LDA predicts that In2BP3 in I-4m2 has a formation energy of 0.0 eV/atom. r²SCAN gives Cd2CsBO3BrCl in R3, No. 146 a mean electron effective mass of 0.51 m_e. r²SCAN predicts that Sn3Si5 in I-42m, No. 121 (remark: without LO-TO splitting) has a highest zone-center phonon frequency of 454 cm-1. r²SCAN predicts that FeB in Cmcm, No. 63 ([100], [001] shear strain component = +6.75%) (remark: without LO-TO splitting) has a highest zone-center phonon frequency of 837 cm-1. PBEsol gives CaMn2As2 in P21/m (remark: doubtful) a density of states within about 0.2 eV of the Fermi level of 0.659 states/eV per atom, a spin polarisation near the Fermi level of -8.57 % and a largest spin moment on one atom of 2.486 μB. HSE03 predicts that Ti2N in P-3m1, No. 164 ([11-20], [1-100] shear strain component = +3.6%) has a density of states within about 0.2 eV of the Fermi level of 0.752 states/eV per atom, a mean Fermi velocity of 2.846 10⁵ m/s, an energy relative to the unstrained cell of 8.447 meV/atom and a shear stress of 6.109 GPa. HSE06 predicts that CoK2F2Br2 in C2/m, No. 12 ((001) in-plane biaxial strain of +2%, no out-of-plane cell relaxation) has a largest spin moment on one atom of 2.636 μB and a mean in-plane stress, positive in tension of 1.038 GPa. PET-OMat-S (machine-learned potential) predicts that Al4AsSb3 in P3m1, No. 156 (+1.5% [0001] uniaxial strain) has an energy relative to the unstrained cell of 2.155 meV/atom and a uniaxial stress, positive in tension of 1.565 GPa. BEEF-vdW predicts that AlSc2N3 in C2/m, No. 12 has a formation energy of -1.6 eV/atom. r²SCAN gives Zn3Mg2S3Te2 in R3m, No. 160 (+2% [1-100] uniaxial strain) a calculated smallest direct gap of 1.034 eV. HSE06 predicts that AuCrO2 in R-3m (remark: not the ground state) has a calculated band gap of 2.2 eV. r²SCAN predicts that VCu2LiS3Se in Cm, No. 8 has a volume of 22 Å³/atom. HSE06 predicts that GdKTe2 in R-3m, No. 166 (+1.6% axial strain along [0001] at fixed cross-section) has a net magnetic moment of 1.8 μB/atom. PBEsol gives PdPt3Ag4 in C222 a density of states within about 0.4 eV of the Fermi level of 0.814 states/eV per atom, a shear modulus (Hill average) of 55.54 GPa, a Young's modulus (Hill average) of 151.3 GPa, a highest zone-centre vibration of the computed cell of 204.1 cm⁻¹, an energy of mixing from PdAg and PtAg in the I41/amd structure of -3.925 meV/atom and a Poisson's ratio (Hill average) of 0.363. r2SCAN+rVV10 predicts that NbTa2CN2 in Ama2, No. 40 has a calculated band gap of 0.0 eV. vdW-DF gives TlRuIrSc3 in I4/mmm, No. 139 (remark: doubtful: it includes the strain energy of another functional's geometry) a formation energy of -0.7 eV/atom. r²SCAN predicts that Al2GaN3 in Imm2, No. 44 (under biaxial strain of -2% in the (001) plane) has a volume of 11 Å³/atom. r2SCAN+SOC predicts that PtRuMoTa in Pmmm, No. 47 has a formation energy of -0.4 eV/atom. SevenNet-l3i5+D3(BJ) (machine-learned potential) gives AlGa4AgTe8 in P-42m, No. 111 a lowest optical phonon at the zone centre (negative if imaginary) of 38.88 cm⁻¹. r²SCAN predicts that InRu2Ti in Fm-3m, No. 225 has a density of 9.833 g/cm³, a mean distance to the nearest neighbour of 2.715 Å, a lattice constant a of 6.270 Å and a mean distance from the Ti site to its 8 nearest neighbours of 2.715 Å. PET-OMat-S (machine-learned potential) gives LaGe5 in Immm, No. 71 (under biaxial strain of +2.25% in the (100) plane) a volume of 22 Å³/atom. r²SCAN gives CuIn3N2S2 in P-4m2 a volume of 18 Å³/atom. WC predicts that PtRu3Lu2 in R-3m, No. 166 has a density of states within about 0.2 eV of the Fermi level of 0.749 states/eV per atom. Stillinger-Weber (force field) predicts that Cd3Hg3Se2S4 in Cm has a bulk modulus of 61 GPa.